[hybrid DFT (HSE06)] HfZrO4 (Pc), Si on Hf's site, polar orthorhombic phase, Hf and Zr in alternate (001) planes, charge +1, spin 1/2, about C1 symmetry, nucleus: Hf with 7 O at 2.04 to 2.22 Å, 2.04 Å from the atom with the most spin (remark: the isotropic part lacks core polarization): principal ¹⁷⁷Hf hyperfine value (smallest in size) = -25.5 MHz, principal ¹⁷⁷Hf hyperfine value (middle in size) = -26.9 MHz, principal ¹⁷⁷Hf hyperfine value (largest in size) = -27.6 MHz
[HSE06 on r2SCAN geometries] amorphous form of Ga2O3, Ga atom (bonded to 4 O; 3.91 Å from the defect) at interstitial H (charge +1; as a hydroxyl; nearest metals Ga at 2.4 Å, Ga at 2.5 Å, Ga at 2.6 Å, Ga at 2.7 Å and Ga at 3.2 Å) (remark: such values missed their lab check; a learned potential made the glass): quadrupole coupling C_Q of ⁷¹Ga = 33.2 MHz
[DD-PBE0 on r2SCAN geometries] amorphous Sc2O3 with one added Cu atom, charge state +1, averaged over cells (remark: not checked against measurements; a learned potential made the glass): barrier to migrate 10 Å from its lowest site = 1.49 eV
[HSE06-D3//r2SCAN+rVV10] H2O adsorbed on hydroxylated monoclinic ZrO2(001), with 7.5 bridging OH per nm², coverage 0.93 per nm², intact (remark: not checked against measurements): adsorption energy (negative if bound) = -0.82 eV
[DFT (r2SCAN)] TiSi2 (Fddd), Ag migration by the vacancy mechanism, on Ti's site, paired with a vacancy of Ti, axes a < b < c (remark: not checked against measurements; an upper bound; activation energies built on it missed their lab check): migration barrier (in all three dimensions) = 4.22 eV, top of the highest hop in which the guest moves (above the lowest guest-vacancy pair) = 3.53 eV
[DFT (PBEsol)] wz-AlN:Mg,Ta with 25% Mg and 12.5% Ta as percentages of all cation sites, (0001)-oriented film at -2% biaxial strain, single Al30Mg12Ta6N48 special quasirandom structure, lowest unconstrained polarization-switching path found for 48 formula units (remark: not checked against measurements): switching barrier = 64.0 meV per formula unit
[transition-state theory on r2SCAN+rVV10] amorphous Ta2O5 with 4.7 OH per nm², reaction O-H* + Ru(tmm)(CO)3 → O-Ru(CO)3(tmm·H)* (Ru(tmm)(CO)3 = tricarbonyl(trimethylenemethane)ruthenium) at a full inhibitor layer of acetylacetone (enol) (bound by Hacac + OH* → C5H7O2* + H2O; 3.1 per nm²), 1.27 nm² cell, gas at 10 Pa (remark: not checked against measurements; one patch of a glass that a learned potential made; the slab has a lower form; with estimated vibrations): Arrhenius activation energy of the reaction from the adsorbed state (250 °C) = 1.80 eV, log10 of the prefactor of the reaction from the adsorbed state in s⁻¹ (250 °C) = 12.9, log10 of the rate constant of the reaction from the adsorbed state in s⁻¹ (250 °C) = -4.4, log10 of the reverse rate constant in s⁻¹ (250 °C) = 3.6, log10 of the forward rate per site in s⁻¹, ignoring the reverse reaction (250 °C) = -11.9
[RPBE on r2SCAN geometries] tantalum nitride (P-6m2), Ag at the N position (remark: not checked against measurements; may not be converged with the cell's size): solution energy (against bulk Ag and N2) = 11.56 eV